Simulation summary

* Mo diffusion along the coincidence interface between Rh (111) and the O-terminated (0001) face of α-quartz SiO<sub>2</sub>, near-coincidence 13:4 cell, rotated through 13.9°, SiO<sub>2</sub> layer under -1.5% and -1.5% in-plane strain: r²SCAN (remark: this method missed its lab check; an idealized interface; metastable, as the host can rebuild around the defect; not relaxed in its magnetic state) energy of the Mo interstitial or interstitialcy above the most stable state of Mo there 0.90 eV